DFT results

## Ir2Cr [#63]
HSE12 results
density of states within about 0.2 eV of the Fermi level: 0.499 states/eV per atom

## MnCaSb2 [#129], (100) slab, d_slab = 6.4 Å
HSE06 hybrid DFT results
remark: not the ground state
density of states within about 0.2 eV of the Fermi level: 0.437 states/eV per atom
spin polarisation near the Fermi level: 43.44 %
largest spin moment on one atom: 3.729 μB

## ZnLaSi [#194]
BLYP results
density of states within about 0.2 eV of the Fermi level: 0.726 states/eV per atom

## Ta3WRu2 [P4/mmm]
GAM results
density of states within about 0.2 eV of the Fermi level: 0.706 states/eV per atom